barium zirconium borate (BaZr(BO3)2) (R-3), B vacancy defect; r2SCAN with HSE06 band edges; (−3/−1) transition level above the valence band: 2.58 eV; (−3/−1) transition level below the conduction band: 3.47 eV
MnCuSbO6(100) slab (P42nm), top layer 3 O, then CuMnSb, pattern: 1 of 2 that end so, from the bulk band edges; r2SCAN+U; CBM depth below vacuum: 7.31 eV
BeZnSe2 (I-42d), substitutional Al impurity at the Zn site, Δμ at the growth limit of lowest defect ΔH_f; r2SCAN with HSE06 band edges; defect formation energy ΔH_D,q (q = +1, E_F = E_V): -1.52 eV; defect formation energy ΔH_D,q (q = -1, E_F = E_V): 4.77 eV
cesium selenocyanate (CsSeCN) (Pnma), (010) surface, top layer CsSeCN, then CsSeCN; r2SCAN+rVV10; Δz of surface Cs (positive away from the slab center): -0.05 Å; Δz of surface C (positive away from the slab center): 0.05 Å; Δz of surface N (positive away from the slab center): 0.04 Å; Δz of surface Se (positive away from the slab center): 0.04 Å
SnRuTe (P21/c), (10-1) surface, ending in Sn over Te, from the bulk band edges; r²SCAN; CBM depth below vacuum: 4.39 eV
4H-SiC (P63mc), P on C's site next to interstitial F; HSE (remark: P_C–F_i(+2) is lower with its parts further apart); μ_spin(q = +2): 0 Bohr magnetons
ScAgBaSe3 (P21/m), Ag vacancy defect; HSE; (−1/0) acceptor level above the valence band: 0.03 eV; (−1/0) acceptor level below the conduction band: 1.39 eV
yttrium fluoride (YF3) (P-3c1), native F interstitial; r2SCAN with HSE06 band edges; 0–0 transition energy for electron capture starting from charge state 0: 7.67 eV; structural relaxation energy after a defect of charge 0 captures an electron: 2.62 eV; E_em (radiative e⁻ capture, initial charge 0): 5.05 eV; emission FWHM at 300 K for electron capture in charge state 0: 1.03 eV